Computed values

## Ir<sub>2</sub>Rh, (001)-cut slab, about 11 Å thick, with cobalt in place of the outermost rhodium
HSE06 results
calculated VBM–CBM gap: 0.0 eV

## Ge3O4 in Pbam, (010) surface, 8.4 Å film
LDA results
remark: doubtful: it includes the strain energy of another functional's geometry
surface energy γ: 0.5 J/m2

## V<sub>2</sub>Al<sub>3</sub> in P4<sub>1</sub>32, cubic, (0 0 1) slab, 10.0 Å slab
r2SCAN+rVV10 results
electronic density of states near the Fermi level (within about 0.2 eV): 0.681 states/eV per atom

## Ni<sub>2</sub>CuIn<sub>2</sub>, (11-20)-cut slab, approximately 8 Å thick, indexed in the ordered unit cell, with Sn on the outermost In sites
HISS results
electronic density of states near the Fermi level (within about 0.2 eV): 0.418 states/eV per atom

## TiAu<sub>4</sub> in C2/m, monoclinic, ruthenium at the titanium position (RuTi), substitution level 1/6
WC results
electronic density of states near the Fermi level (within about 0.4 eV): 0.647 states/eV per atom
spin polarization near the Fermi level: 0.73 %
total magnetic moment per cell: 3.207 Bohr magnetons
largest atomic spin magnetic moment: 1.712 Bohr magnetons

## Au<sub>2</sub>Cu<sub>2</sub>Sn in I4mm, tetragonal, palladium at the gold position (PdAu) (10-fold site), substitution level 1/10
HSE06 results
electronic density of states near the Fermi level (within about 0.4 eV): 0.253 states/eV per atom

## MnFe<sub>5</sub>Ni<sub>4</sub> in P4mm, tetragonal, (1 1 0) slab, 6.9 Å slab
SOGGA results
remark: doubtful: the run may have ended in a false, metastable or unconverged electronic or spin state
work function φ: 4.5 eV

## CsH<sub>2</sub>N in P1, triclinic
HSE06 results
calculated largest E<sub>g</sub> near the Fermi energy: 3.106 eV
calculated E<sub>gap</sub> (HOMO-LUMO): 3.106 eV

## Sr2CaIn4O9 in R32
SevenNet-0+D3(BJ) (machine-learned potential) results
remark: doubtful: the cell and its end members may not have kept one structure
Sr<sub>3</sub>In<sub>4</sub>O<sub>9</sub>–Ca<sub>3</sub>In<sub>4</sub>O<sub>9</sub> mixing energy (R32 endmembers as reference): 7.455 meV/atom

## Ti<sub>4</sub>MoSi<sub>3</sub> in Cmmm, orthorhombic, neutral oxygen at an interstitial site (O<sub>i</sub>), calculated in a cell of 32 atoms
r²SCAN results
maximum displacement of a host atom from its unrelaxed position: 0.286 angstrom

## Ag<sub>2</sub>HgGeSOTe<sub>2</sub> in P1, triclinic
GGA-PBEsol results
mean nearest-neighbour (NN) distance of oxygen for a coordination number of 4: 2.256 angstrom

## CaSiO<sub>3</sub> in Cmcm, orthorhombic
r²SCAN results
θ<sub>D</sub> from elastic constants: 945.0 K
measured: CaSiO3 (wollastonite, P-1): Debye temperature = 594 K (from elastic constants)

## BaZnSn<sub>2</sub> in Cmcm, orthorhombic, (0 0 1) slab, 9.5 Å slab
HSE12s results
calculated VBM–CBM gap: 0.0 eV

## Ti<sub>2</sub>SnS<sub>4</sub>Te<sub>2</sub> in Cm, monoclinic
M06-SX results
calculated VBM–CBM gap: 0.0 eV

## SnAg2BeS4 in I-42m, tin-site bismuth, 1-in-4 replacement
GGA-PBEsol results
remark: doubtful
substitution energy E<sub>sub</sub>: 1.1 eV

## ordered Hf<sub>0.5</sub>Zr<sub>0.5</sub>S<sub>2</sub>, neutral sulfur vacancy defect (VS) (next to 1 Hf and 2 Zr) in a sheet, 24-atom host supercell, chemical potentials taken from the elemental phases
PET-OMat-S (machine-learned potential) results
formation energy: 2.8 eV

## Zr<sub>3</sub>ZnIn<sub>2</sub> in P4/mmm, tetragonal, (1 1 0) slab, 6.5 Å slab
LDA results
remark: doubtful: it includes the strain energy of another functional's geometry
surface energy γ: 1.6 J/m2

## Sc<sub>3</sub>CoAl<sub>3</sub>Sn<sub>2</sub> in P31m, trigonal
LDA results
electronic density of states near the Fermi level (within about 0.4 eV): 0.464 states/eV per atom

## A15 Mo<sub>3</sub>Pt, iron at the platinum position (FePt), substitution level 1/8
GGA-PBEsol results
electronic density of states near the Fermi level (within about 0.4 eV): 0.972 states/eV per atom
spin polarization near the Fermi level: -2.22 %
total magnetic moment per cell: 2.837 Bohr magnetons
largest atomic spin magnetic moment: 2.221 Bohr magnetons

## CoAg3Cu2 in P3m1, (11-20) surface, 6.8 Å film
r²SCAN results
work function φ: 4.2 eV

## D022 TaNi<sub>3</sub> in I4/mmm, tetragonal
SevenNet-l3i5 (machine-learned potential) results
E<sub>f</sub>: -0.4 eV atom⁻¹

## ordered Sn<sub>0.3</sub>Ge<sub>0.7</sub> in Imm2, orthorhombic, neutral tin vacancy defect (VSn) (site 3 of 3), calculated in a cell of 30 atoms
SOGGA results
electronic density of states near the Fermi level (within about 0.4 eV): 0.259 states/eV per atom

## Mg<sub>2</sub>Pd<sub>3</sub>Sn<sub>2</sub> in R3m, rhombohedral, (11-20) slab, 9.0 Å slab
HSE06 results
remark: doubtful: it includes the strain energy of another functional's geometry
surface energy γ: 1.0 J/m2

## NaAgIn<sub>2</sub>Te<sub>4</sub> in I-42m, tetragonal, (1 0 0) slab, 12.8 Å slab
r2SCAN+rVV10 results
calculated VBM–CBM gap: 0.8 eV

## Cs4KH5 in R-3m, (11-20) surface, 6.5 Å film
LDA results
surface energy γ: 0.4 J/m2

## MgHg<sub>2</sub>S<sub>3</sub> in Cmc2<sub>1</sub>, orthorhombic, phosphorus at the sulfur position (PS) (next to 3 Hg and 1 Mg), substitution level 1/18
HSE06 results
remark: doubtful: a missing or small moment may come from starting with too little spin, or none
calculated largest E<sub>g</sub> near the Fermi energy: 1.428 eV
calculated E<sub>gap</sub> (HOMO-LUMO): 0.000 eV

## Au<sub>3</sub>Ag<sub>7</sub>In<sub>2</sub> in P3m1, trigonal, zinc at the silver position (ZnAg) (site 1 of 7), substitution level 1/28
GGA-PBEsol results
electronic density of states near the Fermi level (within about 0.4 eV): 0.317 states/eV per atom

## MnPd5Ni6 in Pmm2
GGA-PBEsol results
largest atomic spin magnetic moment: 3.285 Bohr magnetons

## Mg2IrInO6 in R3
r2SCAN+rVV10 results
remark: not the ground state
largest atomic spin magnetic moment: 0.979 Bohr magnetons

## TiTe4 in P4/mcc
MACE-MPA-0 (machine-learned potential) results
lowest optical-branch frequency at the BZ center (negative for an imaginary mode): 56.48 1/cm

## ThCuPO in P4/nmm, (100) surface, 11.6 Å film
r²SCAN results
calculated VBM–CBM gap: 0.0 eV

## Nb<sub>2</sub>Te<sub>3</sub> in P2<sub>1</sub>/m, monoclinic, (0 1 0) slab, 7.2 Å slab
r2SCAN+SOC results
remark: doubtful: it includes the strain energy of another functional's geometry
surface energy γ: 0.7 J/m2